Computed values

non-crystalline SiO₂ with 4.1 surface OH per nm², reaction O-H* + O-TiI3* → (O)2TiI2* + HI (later ligand exchange; following O-H* + TiI4 → O-TiI3* + HI; the grafted Ti is bonded to one O and one OH of the surface), periodic surface cell, 1.45 nm² by transition-state theory on r²SCAN+rVV10 (remark: this method missed its lab check on barriers; one patch of a glass that a learned potential made) => decadic logarithm of the kinetic constant for passing over the barrier, k in s⁻¹, at 100 °C 6.5, decadic logarithm of the kinetic constant for passing over the barrier, k in s⁻¹, at 200 °C 7.6, decadic logarithm of the kinetic constant for passing over the barrier, k in s⁻¹, at 300 °C 8.4, decadic logarithm of the kinetic constant for passing over the barrier, k in s⁻¹, at 400 °C 8.9